{"compound": "Fe5Si2B", "space_group": "I4/mcm", "system": "element: Fe", "method": "r2SCAN", "site-to-site spread in ⁵⁷Fe isomer shift (δ_max − δ_min) [mm/s]": 0.18, "iron-57 quadrupolar splitting (QS) [mm/s]": 1.24}